Simulation summary

[ωB97X-D3(BJ)] gaseous LaEt3, name: triethyllanthanum: q_Hirshfeld(La) = 0.74 e, Hirshfeld charge of each ethyl fragment = -0.25 e